Simulation summary

* Sc3Al2B2 (Cmmm): DFT-r2SCAN C11 249 GPa, C12 57.1 GPa, C13 71.3 GPa, C22 164 GPa, C23 77.5 GPa, C33 172 GPa
* K2PuSbS4 (P2/m): r²SCAN+rVV10 calculated minimum direct band gap 0.84 eV, calculated band gap in the presence of spin-orbit coupling 0.65 eV
* Li15Si4 (I-43d): DFT-r2SCAN optical absorption per unit volume of a small spherical particle in water between 400 and 700 nm 17 μm²/μm³, optical absorption per unit volume of a small spherical particle in water between 700 and 1350 nm 5.6 μm²/μm³
* ordered LaGa0.125Al0.875O3 (Pm-3m): r²SCAN shifted to the HSE06 gap direct absorption onset at α = 10 μm⁻¹ 5.83 eV, direct optical absorption coefficient α at λ = 589 nm 0.00 per μm, ideal solar cell efficiency η (thickness L = 0.5 μm, direct absorption) 0.0 %
* Mg4In10Ga (I4/m): DFT-r2SCAN average Mg Bader charge 1.41 e, average In Bader charge -0.53 e, average Ga Bader charge -0.32 e
* MgPd5Au2 (I4/mmm): DFT-r2SCAN partial DOS of Pd 4d states at E_F per eV and Pd atom 0.68, partial DOS of Au 5d states at E_F per eV and Au atom 0.10
* ZrRh4In3 (I4/mmm): DFT-r2SCAN C11 255 GPa, C12 118 GPa, C13 151 GPa, C33 223 GPa, C44 88.4 GPa, C66 96.6 GPa
* Tl3PrY2Te6 (C2/m): r²SCAN+rVV10 (remark: 4f levels left out) calculated E_g 0.75 eV
* LaTi2Ni2 (I4/mmm): DFT-r2SCAN absolute value of the nuclear quadrupole coupling constant of titanium 25.6 MHz, highest Ti NQR frequency 5.49 MHz, electric field gradient V_zz at Ni -3.26 ×10²¹ V/m², (V_xx − V_yy)/V_zz at the Ni site 0.00, absolute value of the nuclear quadrupole coupling constant of nickel 12.8 MHz, highest Ni NQR frequency 6.38 MHz
* Sr2Ca3Si4 (P21/c): DFT-r2SCAN nearest-neighbour spacing d(Si–Si) 2.37 angstrom, minimum Ca–Si interatomic distance 3.04 angstrom, minimum Sr–Si interatomic distance 3.24 angstrom
* AuSc4Se2S (P2/m): DFT-r2SCAN ⟨V_Bader⟩(Au) 31.8 Å3, ⟨V_Bader⟩(Sc) 11.2 Å3, ⟨V_Bader⟩(Se) 29.3 Å3, ⟨V_Bader⟩(S) 26.2 Å3
* LiCuMnCl6 (P4_2nm): r²SCAN+U m_h* (ab plane) 3.6 mₑ, c-axis hole effective mass 1.4 mₑ
* MoIr7 (Fm-3m): DFT-r2SCAN C11 619 GPa, C12 244 GPa, C44 282 GPa
* C8H14MgN4O8 (P2_1/c): r²SCAN+rVV10 effective mass m_n* for electrons 11° away from the a axis 31 mₑ, electron effective mass along [010] 32 mₑ
* ScNiRhPd (Pmmm): DFT-r2SCAN spectral position of the reflectivity minimum 700 nm, R_min at the reflectivity dip 50 %
* Cs2KMn(CN)6 (P2_1/c): DFT-r2SCAN Mn local moment 1.64 μ_B
* Rb2ZnSiTe4 (I-42m): r²SCAN+rVV10 shifted to the HSE06 gap n(E ⊥ c) at 589 nm 2.62, refractive index along the c axis at 589 nm 2.95
* Fr4Sb2S5 (Cm), 121Sb nuclear gamma resonance (NGR) spectrum: r²SCAN+rVV10 mean isomer shift δ with respect to InSb -1.94 mm/s
* Pd12Au3Al (P4/mmm): DFT-r2SCAN calculated E_g 0.00 eV
* Co2Pt (Cmcm): DFT-r2SCAN C44 79.7 GPa, C55 94.9 GPa, C66 93.8 GPa
* Sr2NiWO6 (C2/m): r²SCAN+U formation energy -2.63 eV/atom
* Pb3V4O3F19 (Cc): r²SCAN+U effective hole mass m_h parallel to [101] 9.1 mₑ
* ordered Rb0.5K0.5Au2As (I-4): r²SCAN+rVV10 ⟨V_Bader⟩(Rb) 31.5 Å3, ⟨V_Bader⟩(K) 25.7 Å3, ⟨V_Bader⟩(Au) 34.0 Å3, ⟨V_Bader⟩(As) 27.9 Å3
* K4Rh3IrSe8 (R-3m): DFT-r2SCAN formation energy -0.84 eV/atom
* Ca2CoSbO6 (P2_1/c): r²SCAN+U average Ca Bader charge 1.61 e, average Co Bader charge 1.78 e, average Sb Bader charge 3.03 e, average O Bader charge -1.34 e
* KTlCaCl4 (I4mm): r²SCAN+rVV10 shifted to the HSE06 gap n(E ⊥ c) at 589 nm 1.74, refractive index along the c axis at 589 nm 1.78
* La4PdIn3 (P4/mmm): DFT-r2SCAN DOS at E_F 0.71 per eV per atom
* Zn(NH3)2Cl (C2/c): r²SCAN+rVV10 ħω_p (intraband, unscreened) 1.52 eV, unscreened plasma energy (minimum over polarisation directions) 0.05 eV, lowest bulk plasmon energy 1.72 eV, interband transition threshold 4.98 eV, above-plasmon transparency window width 3.26 eV, solar absorptivity of the opaque material 81 %
* ordered Sr0.5Ca0.5GeO3 (C2/c): DFT-r2SCAN energy separation ΔE to the next valence band 0.17 eV
* Cs4TiS4 (P42/nmc): r²SCAN+rVV10 energy separation ΔE to the next valence band 0.00 eV
* YMgCo2Ge2 (P-3m1): DFT-r2SCAN atomic volume 16.2 Å^3/atom
* AlMo4Se8 (F-43m): DFT-r2SCAN depth of the other spin channel's band edge below the valence band maximum 0.14 eV, energy separation between the spin-up and spin-down conduction band minima 0.80 eV